Calculated properties

Formula	System	Functional	Remark	ΔEB(Hf 4f7/2) relative to the substrate line [eV]
hydroxylated monoclinic HfO2 (-111) facet with 2.3 terminal OH and 2.3 μ-OH groups per nm²	surface Hf atom (bonded to 6 O, and to F of the adsorbate; 1.9 Å below the adsorbate-free surface's top heavy atom) beside intact adsorbed hexafluoroacetylacetone (enol), coverage 0.76 per nm²	PBEsol ΔSCF on r2SCAN+rVV10 geometries	its lab check passed, but had no case like this; at best metastable, as a reacted form is lower; a bond of the surface opens; less sure for a transition metal in a compound	0.21